Computed values

With r²SCAN molecular dynamics, we obtain for the recoil ejection of H2O from the surface of hydroxylated monoclinic ZrO2(-111), with 2.3 terminal OH, 2.3 bridging OH and 2.3 H2O per nm² (H2O launched as a whole with 1.494 eV along the outward normal, its O having 1 bond to surface Zr and lying 0.23 Å below the outermost atom, 1.33 nm² surface cell, T = 0 K, single trajectory) (remark: may be off, as the trajectory didn't conserve energy well) a Δz of H2O at 13.3 fs of 0.50 Å, a Δz of H2O at 29.8 fs of 1.02 Å, a Δz of H2O at 49.3 fs of 1.52 Å, a Δz of H2O at 71.8 fs of 2.00 Å and a Δz of H2O at 98.8 fs of 2.51 Å.